Computed values

When monoclinic AuIn₃Na₃O₈ (C2/m) is calculated with r²SCAN shifted to the HSE06 gap, the calculated absorption threshold measured from the band-gap energy is 0.39 eV, the direct absorption onset at α = 10 μm⁻¹ is 2.16 eV, the direct optical absorption coefficient α at λ = 589 nm is 0.00 per μm and the ideal solar cell efficiency for a 0.5 μm thick absorber with direct absorption only is 10.7 %. We ran DFT (r2SCAN) on monoclinic Ca₃Si₄Zn₂ (C2/m) and found that its V_zz at the Zn nucleus is 8.28 ×10²¹ V/m², its Zn quadrupolar asymmetry parameter η_Q is 0.18, its Zn quadrupolar coupling magnitude is 24.4 MHz and its highest pure quadrupole resonance frequency of zinc is 7.28 MHz.